DFT (r2SCAN) run on (110) orthorhombic Ga2Ag3Sc2 surface in Cmmm, film thickness 12.0 Å finished: electronic DOS in a window of about ±0.2 eV centered on the Fermi energy = 0.550 states/eV per atom
DFT-PBEsol run on Fr2TlRhF6 in Fm-3m, (110) surface, 13.1 Å film finished: E_vac − E_CBM = 3.18 eV